Compound & Space group & System & Theory & Remark & Segregation energy (on the site nearest the fault plane, negative if bound) [eV] & Segregation energy (on the lowest site near the fault, negative if bound) [eV] \\
\hline
cubic Cu & Fm-3m & Mg_Cu at the ESF on the (111) plane & PBEsol on r2SCAN geometries & not checked against measurements & -0.029 & -0.032 \\